Calculated properties

LDA gives SnAs2S2Te2 in R3m a volume of 23.8 Å3/atom. r2SCAN predicts that Ta2Ge in I4/mcm has a volume of 16.8 Å3/atom. PBEsol gives Sc2IrPd in P4/mmm a volume of 16.8 Å3/atom. PBEsol gives TiNbMoCu5 in P4/mmm a volume of 13.2 Å3/atom. HSE03 predicts that FrFeF6 in R-3m has a volume of 19.2 Å3/atom. HSE12 gives HfTiAu2 in P4mm (-0.75% biaxial strain in the (001) plane) a volume of 17.9 Å3/atom. PBEsol gives Pb3Sn2S3Se2 in R3m (at 0.5 gigapascals) a volume of 25.7 Å3/atom. PBEsol predicts that Cs2SF4Cl2 in I4/m has a volume of 27.4 Å3/atom.